Within MACE-MPA-0 (machine-learned potential), the neutral point defect C_Ge (site 2 of 2) in trigonal C2GePb (P3m1) (32-atom cell, μi = μi(pure element)) is found to have an E_form of 2.3 eV.